Calculated properties

## RhZnBi₄ (P4/mmm)
PET-OMat-S (machine-learned potential) results
volume: 27.6 Å³/atom

## Y2Sc2AlN5 (C2/m)
r2SCAN+rVV10 results
volume: 12.1 Å³/atom

## NbMnCoGa (F-43m)
PBEsol results
volume: 12.7 Å³/atom

## HgZn₄Se₂Te₃ (R3m)
Stillinger-Weber (force field) results
volume: 26.9 Å³/atom

## Hf5Ni (P2/m)
PBEsol results
volume: 19.5 Å³/atom

## In5Ga3Te2Se6 (Cm)
rVV10 results
volume: 30.4 Å³/atom

## Mg₃Tl₄Al₂ (C2/m)
r2SCAN+rVV10 results
volume: 23.3 Å³/atom

## MgHf₄In₅ (P4/mmm)
r2SCAN results
volume: 21.5 Å³/atom

## ZnCd₅SnO₈ (Immm)
SevenNet-l3i5 (machine-learned potential) results
volume: 13.9 Å³/atom

## RhNiP (P4/nmm)
r2SCAN+rVV10 results
volume: 11.7 Å³/atom

## Ba₂NaLiTe₂F₂ (P-4m2)
PBEsol results
volume: 25.6 Å³/atom

## Ni₃SiGe₃ (Cm)
PBEsol results
volume: 13.8 Å³/atom

## Pd3Si4 (C2/m)
r2SCAN results
volume: 15.8 Å³/atom

## W₂Mo₂S₂Te₅Se (Cm)
r2SCAN+D3(BJ) results
volume: 23.5 Å³/atom

## HgPb₃Te₄ (Pm-3m)
MS2 results
volume: 31.9 Å³/atom

## InAl₂N₃ (Cc)
PBEsol results
volume: 11.9 Å³/atom

## CsSnS3 (P-1)
r2SCAN results
volume: 32.4 Å³/atom

## Ba₂Ag₂Al₂Ga₃Sn (C2)
SevenNet-l3i5 (machine-learned potential) results
volume: 24.7 Å³/atom

## HfPd₅In₄ (P4/mmm)
r2SCAN results
volume: 17.7 Å³/atom

## Pd₃PtSe₈ (R-3)
PBEsol results
volume: 19.3 Å³/atom

## Sc2AlInN4 (Pm)
PET-OMAD-S (machine-learned potential) results
volume: 13.4 Å³/atom

## V₃Mo₂Ru (Cmmm)
PET-MAD-S 1.6 (machine-learned potential) results
volume: 14.0 Å³/atom

## Ta₄MoWCo₁₀ (Fmmm)
MS-B86bl results
volume: 12.5 Å³/atom

## Zr₂TiN₃ (P-62c)
r2SCAN results
volume: 12.2 Å³/atom

## Sc4SbTeSeS (P2/m)
HSE06 results
volume: 21.8 Å³/atom

## Ba2La2SiGe3 (Cm)
MACE-MPA-0 (machine-learned potential) results
volume: 29.9 Å³/atom

## NbCrB2 (Pm)
PBEsol results
volume: 9.7 Å³/atom

## BeAg2SnS4 (I-42m)
HSE06 results
volume: 21.2 Å³/atom

## SmTlSe₂ (R-3m)
r2SCAN results
volume: 30.4 Å³/atom

## Ti₄Mn₄Co₄Sn₃Ge (P-43m)
r2SCAN results
volume: 13.2 Å³/atom

## AgRh₃Pt₅ (Fmm2)
PBEsol results
volume: 14.7 Å³/atom

## KSrBr₃ (Cmcm)
r2SCAN results
volume: 35.5 Å³/atom